MoGeSi (space group Fdd2, orthorhombic) / DFT (PBEsol) / frequency of the lowest Γ-point optical mode (negative values denote imaginary frequencies): 123.7 1/cm
GaAl2As2Sb (space group I-4m2, tetragonal) / DFT (PBEsol) (remark: doubtful) / mean clamped-ion dielectric constant: 12.48 / lattice thermal conductivity (κ_xx + κ_yy + κ_zz)/3 at 300 K: 26.84 W/(m·K) / in-plane (⊥ c) lattice thermal conductivity at 300 K: 30.22 W/(m·K) / lattice contribution to the c-axis thermal conductivity at 300 K: 20.08 W/(m·K) / direction-averaged lattice contribution to the thermal conductivity at 300 K with every element isotopically pure: 27.22 W/(m·K) / static refractive index n(0) averaged over directions: 3.533